Simulation summary

[PBE+D3(BJ)] HfPtS4 (P2/m), +2.4% biaxial strain in the (100) plane, other dimensions held (remark: doubtful): average ε∞ = 11.66, zero-frequency electronic refractive index (directional average) = 3.415